With PBEsol on HSE06 geometries, we obtain for S on Si's site next to a vacancy of Si in diamond cubic Si in Fd-3m (charge +1, spin 1/2, about Cs symmetry, nucleus: Si with 4 Si at 2.35 to 2.36 Å, 3.83 Å from the atom with the most spin, mean of 2 alike) a net unpaired spin inside the atomic Voronoi polyhedron of 0.035 electrons. With PBEsol on HSE06 geometries, we obtain for a silicon–carbon divacancy in 4H-SiC (4H polytype, charge 0, spin 1, on the hexagonal site of Si and the quasi-cubic site of C, about Cs symmetry, nucleus: Si with 4 C at 1.83 to 1.91 Å, 1.83 Å from the atom with the most spin, mean of 2 alike, the 3rd highest in isotropic coupling's size of 3 such) (remark: the ground state is unsure) a net unpaired spin inside the atomic Voronoi polyhedron of 0.016 electrons. Calculations on the complex formed by a Si vacancy and a F-on-O substitution in α-quartz SiO2 (charge -2, spin 1/2, about C1 symmetry, nucleus: F with 1 Si at 1.57 Å, part of the defect, 2.68 Å from the atom with the most spin) with HSE (remark: HSE06, which gave the structure, may spread the hole too far) yield a net unpaired spin inside the atomic Voronoi polyhedron of -0.002 electrons. With r2SCAN on HSE06 geometries, we obtain for interstitial Ni in monoclinic HfO2 in P21/c (charge -1, spin 1/2, about C1 symmetry, nucleus: Hf with 7 O at 2.10 to 2.29 Å and 1 Ni at 2.61 Å, 2.61 Å from the atom with the most spin) (remark: this charge is never the stable one) a net unpaired spin inside the atomic Voronoi polyhedron of 0.054 electrons. Calculations on C in an interstitial position in zinc-blende SiGe (an ordered alloy, charge +1, spin 1/2, about C2v symmetry, nucleus: Si with 1 C at 1.84 Å and 3 Ge at 2.38 to 2.52 Å, 1.84 Å from the atom with the most spin, mean of 2 alike) with r2SCAN on HSE06 geometries (remark: sensitive to the k-mesh) yield a net unpaired spin inside the atomic Voronoi polyhedron of 0.004 electrons. Calculations on the complex formed by a N vacancy and a Fe-on-Ga substitution in wurtzite GaN (charge +3, spin 5/2, about C3v symmetry, nucleus: Fe with 4 N at 1.90 to 2.33 Å and 3 Ga at 2.71 Å, part of the defect and with the most spin) with DD-PBE0 on HSE06 geometries yield a net unpaired spin inside the atomic Voronoi polyhedron of 4.003 electrons. Calculations on Ti in an interstitial position in beta-Si3N4 in P6_3/m (charge +1, spin 3/2, about S6 symmetry, nucleus: Ti with 6 N at 2.43 Å, part of the defect and with the most spin) with DD-PBE0 on HSE06 geometries yield a net unpaired spin inside the atomic Voronoi polyhedron of 2.379 electrons. Calculations on the complex formed by a N vacancy and a C-on-N substitution in sinoite (Si2N2O) (charge -1, spin 1/2, about C1 symmetry, nucleus: Si with 1 O at 1.66 Å, 1 N at 1.75 Å and 1 C at 1.76 Å, 2.99 Å from the atom with the most spin) with r2SCAN on HSE06 geometries yield a net unpaired spin inside the atomic Voronoi polyhedron of 0.165 electrons. Calculations on H in an interstitial position in 3C-GaP (charge 0, spin 1/2, about C3v symmetry, nucleus: P with 4 Ga at 2.36 Å, 5.96 Å from the atom with the most spin, mean of 3 alike) with DD-PBE0 on HSE06 geometries (remark: this charge is never the stable one) yield a net unpaired spin inside the atomic Voronoi polyhedron of 0.012 electrons. With r2SCAN on HSE06 geometries, we obtain for a Fe-on-Sn substitution in tetragonal rutile SnO2 (charge -1, spin 5/2, about D2h symmetry, nucleus: Sn with 6 O at 2.03 to 2.08 Å, 3.69 Å from the atom with the most spin, mean of 8 alike) a net unpaired spin inside the atomic Voronoi polyhedron of 0.003 electrons. With HSE, we obtain for a Co-on-Ga substitution in beta-Ga2O3 in C2/m (charge -1, spin 3/2, on the Ga site with 6 O at a mean 2.00 Å, about Cs symmetry, nucleus: Co with 6 O at 2.00 to 2.18 Å, part of the defect and with the most spin) a net unpaired spin inside the atomic Voronoi polyhedron of 2.740 electrons, a s-projected spin magnetization within the atom's PAW sphere of 0.006 electrons, a local p-channel spin population (PAW-sphere projection) of 0.012 electrons and a d-projected spin magnetization within the atom's PAW sphere of 2.711 electrons. With PBEsol on HSE06 geometries, we obtain for a Cu-on-Ti substitution in anatase TiO2 (charge -2, spin 1/2, about C2v symmetry, nucleus: Cu with 6 O at 1.95 to 2.32 Å, part of the defect and with the most spin) a net unpaired spin inside the atomic Voronoi polyhedron of 0.604 electrons. Calculations on N on O's site next to a vacancy of O in HfSiO4 in I41/amd (charge 0, spin 1/2, about Cs symmetry, nucleus: Hf with 7 O at 2.04 to 2.23 Å, 3.71 Å from the atom with the most spin) with r2SCAN on HSE06 geometries (remark: this charge is never the stable one) yield a net unpaired spin inside the atomic Voronoi polyhedron of 0.113 electrons.